Simulation summary

Ag5PS4 in Cmc21 by MACE-MPA-0 (machine-learned potential) -> incompressibility 16 GPa